Computed values

Pb3Se2Te in C2/m, (010) surface, 20.2 Å film by PW91 => conduction band minimum below the vacuum level 4.3 eV
cuprite-type Ag2O, F dopant on an O site (F_O), 1 in 8 by PBE => unit cell dimension a 4.863 angstrom, avg. dopant–NN distance (4 neighbors) 2.259 angstrom, atomic volume change ΔΩ/Ω0 3.280 %